Computed values

Sc-substituted polar orthorhombic HfO₂ with Sc on 6.25% of cation sites and 1.56% of the O sites vacant to compensate it, (111)-oriented film at +3% biaxial strain, single Hf₃₀Sc₂O₆₃ special quasirandom structure, lowest unconstrained polarization-switching path found for 32 formula units
functional: HSE06 on r2SCAN+rVV10 geometries
remark: not checked against measurements; the saddle is unconfirmed
switching barrier: 25.5 meV per formula unit

Zn-substituted polar orthorhombic ZrO₂ with Zn on 3.12% of cation sites and 1.56% of the O sites vacant to compensate it, film orientation (001), biaxial strain -2%, one Zr₃₁ZnO₆₃ SQS, switching path: uniform, via Pbcm, oxygen through the cation planes
functional: HSE06 on r2SCAN+rVV10 geometries
remark: not checked against measurements
switching barrier: 140.5 meV per formula unit